According to HSE06 hybrid DFT, trigonal Ag2BaS2 (space group P-3m1) has a calculated smallest direct band-gap energy Eg,dir of 1.96 eV.
At the r2SCAN meta-GGA level, tetragonal LiMn4N4 (space group I4/m) shows a maximum atomic magnetic moment μ_max of 2.71 Bohr magnetons, a saturation magnetisation μ_0M_s of 0.00 T, a magnitude of the spin polarization at the Fermi level of 0.0 % and a FM stabilisation energy against the most favourable competing order of -284 meV per magnetic atom.
According to r2SCAN meta-GGA, monoclinic Ni2ZnSi (space group P21) has a crystallographic density Dx of 7.66 g cm⁻³, an energy above the lowest-energy combination of other phases of 34 meV atom⁻¹, a cohesive energy (E_coh) of 4.26 eV/atom and a density of states at the Fermi level of 0.30 per eV per atom.
According to r2SCAN+rVV10, tetragonal MnNiSi (space group P4/nmm) has a crystallographic density Dx of 6.53 g cm⁻³, an energy above the lowest-energy combination of other phases of 63 meV atom⁻¹, a cohesive energy (E_coh) of 4.88 eV/atom and a density of states at the Fermi level of 0.24 per eV per atom.
According to r2SCAN+U, cubic NbVF6 (space group Fm-3m) has a magnetization M of 0.0 μB/atom.
According to r2SCAN meta-GGA, tetragonal Sr2MnFeAs2F2 (space group P42/nmc) (remark: the magnetic order is undecided) has a maximum atomic magnetic moment μ_max of 3.82 Bohr magnetons, a saturation magnetisation μ_0M_s of 0.08 T, a magnitude of the spin polarization at the Fermi level of 100 % and a FM stabilisation energy against the most favourable competing order of -288.9 meV per magnetic atom.
According to HSE06 hybrid DFT, triclinic sodium pyrosilicate (space group P1) has a calculated smallest direct band-gap energy Eg,dir of 4.76 eV.
At the r2SCAN+rVV10 level, orthorhombic AgBaGdTe3 (space group Cmcm) shows a crystallographic density Dx of 6.71 g cm⁻³ and a cohesive energy (E_coh) of 4.35 eV/atom.